Calculated properties

Fe₃PdPt₂ in P4/mmm by DFT-r2SCAN => magnetic moment per atom 1.7 μB/atom
CrPt₄ in C2/m, substitutional zinc impurity at the platinum site (Zn(Pt)) (site 1 of 2), 1-in-24 replacement by DFT-PBEsol => a 8.644 Å, b-axis lattice constant 3.856 Å, lattice constant c 6.101 Å, ⟨dNN⟩ (dopant site, 12-fold coordination) 2.721 Å, ΔV/V (per-atom volumes) -0.326 %